Simulation summary

Crystal & Case & Method & Remark & Adsorption energy E$_{ads}$ (negative = exothermic) [eV] \\
\hline
AlCl3 adsorbed on bare amorphous HfO2 & coverage 0.84 per nm², intact & HSE06-D3//r2SCAN+rVV10 & not checked against measurements; one small patch, and a learned potential made the glass; counts from the monomer, though the vapour can be largely dimers & -3.87 \\